Formula, Symmetry, Method, Remark, Bulk modulus [GPa]
CdPbAsSb, Cm, PET-OMat-S (machine-learned potential), -, 34
W4S6TeSe, Pm, rev-vdW-DF2, -, 55
MgSn2Sb2, Cmc21, GGA-PBEsol, -, 35
Ca2NH (calcium nitride hydride), Fd-3m, PET-OMAD-S (machine-learned potential), -, 57
Rb2GeClBr3, Immm, r²SCAN, -, 19
Ta5Mo, Cmmm, EAM (force field), -, 202
Cu4Hg2PbGeS6Se2, Cm, MACE-MPA-0 (machine-learned potential), -, 55
In4AlAs3Sb2, R3m, PET-OMat-S (machine-learned potential), -, 45
FePt2Mn, Cmmm, MACE-MPA-0 (machine-learned potential), -, 200
CoCuAl, P3m1, EAM (force field), doubtful: it relaxed to a cell whose proportions differ from the given one's by over 8%, 83
Rb2LiAs, Cmcm, GGA-PBEsol, -, 16
NbNiSi, P4/nmm, GGA-PBEsol, -, 219
Nb5Pt, Cmmm, MACE-MPA-0 (machine-learned potential), -, 202
In2Ga3P4As, Cm, GGA-PBEsol, -, 74
Mg2Y2Cu, Ibam, PET-OMat-S (machine-learned potential), -, 43
Ga2AlB2P5, Cm, GGA-PBEsol, -, 108